Computed values

NbRh in No. 10, Ti incorporated on the Nb sublattice (TiNb) (site 1 of 2), substitution level 1/12
functional: DFT-HSE06
remark: doubtful: the cell isn't fully relaxed
electronic DOS in a window of about ±0.4 eV centered on the Fermi energy: 0.553 states/eV per atom

Co3Ge2Ru5Si6 in No. 99
functional: DFT-HSE06
electronic DOS in a window of about ±0.4 eV centered on the Fermi energy: 0.123 states/eV per atom
spin polarization P close to the Fermi level: 14.61 %
highest spin magnetic moment among all atomic sites: 1.312 μ_B

Au4InSc5 in No. 123, neutral Sc-on-Au antisite defect (ScAu) (site 1 of 2), 40-atom simulation cell
functional: DFT-PBEsol
electronic DOS in a window of about ±0.4 eV centered on the Fermi energy: 0.940 states/eV per atom

Ba2FeWO6 in Fm-3m, Au substituting for Fe, 1 in 4
functional: r2SCAN+rVV10
remark: doubtful: the run may have ended in a false, metastable or unconverged electronic or spin state
electronic DOS in a window of about ±0.4 eV centered on the Fermi energy: 0.215 states/eV per atom
spin polarization P close to the Fermi level: -76.19 %